compound; symmetry; method; specific heat at constant volume at 298 K [kJ/(kg K)]
monoclinic NbRbOBr4; C2; r2SCAN+rVV10; 0.314
rhombohedral InS (indium sulfide); R3m; r2SCAN+rVV10; 0.313